At the r2SCAN level, ZnFeGe₄ (I4/mcm, tetragonal) shows an electric field gradient (EFG) V_zz at iron nuclei of -1.12 ×10²¹ V/m², a (V_xx − V_yy)/V_zz at the Fe site of 0.00, an electric field gradient (EFG) V_zz at zinc nuclei of -6.86 ×10²¹ V/m², a (V_xx − V_yy)/V_zz at the Zn site of 0.00, an abs(C_Q) for Zn of 20.2 MHz and a highest Zn NQR frequency of 6.07 MHz.

According to r2SCAN, Sn₂GaIn₂Mg (Ibam, orthorhombic) has an electric field gradient (EFG) V_zz at tin nuclei of -6.97 ×10²¹ V/m² and a (V_xx − V_yy)/V_zz at the Sn site of 0.24.

According to r2SCAN, Al₂AuLa₆ (P-62m, hexagonal) has an electric field gradient (EFG) V_zz at aluminum nuclei of 3.05 ×10²¹ V/m², a (V_xx − V_yy)/V_zz at the Al site of 0.06, an abs(C_Q) for Al of 10.8 MHz and a highest Al NQR frequency of 3.24 MHz.

At the r2SCAN level, Zn₂Mg₂SrSi₂ (R-3m, rhombohedral) shows an electric field gradient (EFG) V_zz at silicon nuclei of -1.55 ×10²¹ V/m² and a (V_xx − V_yy)/V_zz at the Si site of 0.00.

At the r2SCAN level, BiP₄O₁₂ (C2/c, monoclinic) shows an electric field gradient (EFG) V_zz at bismuth nuclei of -8.35 ×10²¹ V/m², a (V_xx − V_yy)/V_zz at the Bi site of 0.60, an abs(C_Q) for Bi of 85.2 MHz and a highest Bi NQR frequency of 13.8 MHz.

At the r2SCAN level, Ga₁₀NiY₃ (Pmmm, orthorhombic) shows an electric field gradient (EFG) V_zz at nickel nuclei of -0.81 ×10²¹ V/m², a (V_xx − V_yy)/V_zz at the Ni site of 0.11, an abs(C_Q) for Ni of 3.17 MHz and a highest Ni NQR frequency of 1.59 MHz.

According to r2SCAN, Li4Pt3Si (R32) has an electric field gradient (EFG) V_zz at silicon nuclei of 1.69 ×10²¹ V/m² and a (V_xx − V_yy)/V_zz at the Si site of 0.00.

At the r²SCAN+U level, FeZnGeO₄ (P4₁22, tetragonal) shows an electric field gradient (EFG) V_zz at zinc nuclei of 2.55 ×10²¹ V/m², a (V_xx − V_yy)/V_zz at the Zn site of 0.71, an abs(C_Q) for Zn of 7.53 MHz, a highest Zn NQR frequency of 2.09 MHz, an electric field gradient (EFG) V_zz at iron nuclei of 19.2 ×10²¹ V/m² and a (V_xx − V_yy)/V_zz at the Fe site of 0.07.